DFT results

With BEEF-vdW, we obtain for a neutral O vacancy (site 2 of 2) in La2PdZnAs2O2 in No. 115 (32-site supercell) an electronic density of states near the Fermi level (within about 0.4 eV) of 0.394 states/eV per atom. With PBEsol, we obtain for Ru2CoNi intermetallic in No. 187 a polycrystalline longitudinal elastic wave velocity vl of 6.441 km s⁻¹, a shear sound speed (polycrystalline) of 3.414 km s⁻¹ and an elastic-constant Debye temperature TD of 496.8 K.